Simulation summary

We ran vdW-DF3-opt2 on Au substituting for Ag in NbMo5PtAg (Pmm2) (1 in 4) and found that its DOS within ~0.4 eV of EF is 1.000 states/eV per atom.